We ran DFT-r2SCAN on CaReH8 (space group Imm2) and found that its highest zone-centre vibrational wavenumber excluding the longitudinal-optical (LO) shift is 2109 cm^-1 and its frequency of the lowest-lying optical mode is -779 cm^-1. We ran DFT-r2SCAN on Al<sub>4</sub>Sc<sub>3</sub>La (space group P4/mmm) and found that its highest zone-centre vibrational wavenumber excluding the longitudinal-optical (LO) shift is 286 cm^-1, its frequency of the lowest-lying optical mode is 83 cm^-1 and its La vibrational wavenumber (in phase with its own images) is 85 cm^-1. When CuSrSi (space group P6<sub>3</sub>/mmc) is calculated with DFT-r2SCAN, the highest zone-centre vibrational wavenumber excluding the longitudinal-optical (LO) shift is 302 cm^-1, the frequency of the lowest-lying optical mode is 85 cm^-1 and the Sr vibrational wavenumber (in phase with its own images) is 98 cm^-1. We ran r2SCAN+rVV10 on Rh<sub>2</sub>KP<sub>2</sub> (space group I4/mmm) and found that its highest zone-centre vibrational wavenumber excluding the longitudinal-optical (LO) shift is 397 cm^-1, its frequency of the lowest-lying optical mode is 106 cm^-1 and its K vibrational wavenumber (in phase with its own images) is 112 cm^-1.